Computed values

We ran LAK on HfSiC₂ [P4̄m2, No. 115] (biaxially strained by +0.75% in the (001) plane) and found that its strain energy is 1.239 meV per atom and its mean in-plane stress σ∥ (positive = tensile) is 2.093 GPa.

When ScAlN₂ [P3m1, No. 156] (under biaxial strain of +2.4% in the (0001) plane, other dimensions fixed) is calculated with PET-OMAD-S (machine-learned potential), the strain energy is 16.30 meV per atom and the mean in-plane stress σ∥ (positive = tensile) is 8.387 GPa.